Computed values

Cs(NH3)NH2 in Pnma
functional: r²SCAN
remark: without LO-TO splitting
top optical phonon: 3510 cm-1

FeB-type HfB in Pnma
functional: r²SCAN
remark: without LO-TO splitting
top optical phonon: 644 cm-1

Cs2NiP2S6 in P21/c
functional: r²SCAN+rVV10
remark: without LO-TO splitting
top optical phonon: 618 cm-1

K2CN2 in C2/m
functional: r²SCAN
remark: without LO-TO splitting
top optical phonon: 2013 cm-1

ZnSiO3 in Ibam
functional: r²SCAN
remark: without LO-TO splitting
top optical phonon: 1092 cm-1

Ca3P6O6N8 in P-3
functional: r²SCAN
remark: without LO-TO splitting
top optical phonon: 1240 cm-1

cubic Mn3B7O13Cl
functional: r²SCAN+U
remark: has imaginary modes; without LO-TO splitting
top optical phonon: 1243 cm-1

Sb4O5F2 in P21/c
functional: r²SCAN+rVV10
remark: has imaginary modes; without LO-TO splitting
top optical phonon: 882 cm-1

LiClO2 in P42/ncm
functional: r²SCAN+rVV10
remark: without LO-TO splitting
top optical phonon: 842 cm-1

BaZn(SeO4)2 in R-3
functional: r²SCAN
remark: without LO-TO splitting
top optical phonon: 888 cm-1

Zn3GaB6PO12 in R3m
functional: r²SCAN
remark: without LO-TO splitting
top optical phonon: 1097 cm-1

monoclinic CsSnCl3 in P21/c
functional: r²SCAN+rVV10
remark: without LO-TO splitting
top optical phonon: 279 cm-1